First-principles data

| formula | system | theory | remark | final-state (screening) contribution to the Al 2p3/2 binding energy shift from the substrate line [eV] |
|---|---|---|---|---|
| AlN(0001), with three F for every four top Al atoms | surface Al atom (bonded to 3 N; 2.1 Å below the adsorbate-free surface's top heavy atom) beside intact adsorbed AlMe3, coverage 1.00 per nm² | r²SCAN ΔSCF on r²SCAN+rVV10 geometries | its lab check passed, but had no case like this; the slab has an unscreened polarization field; a bond of the surface opens | 0.21 |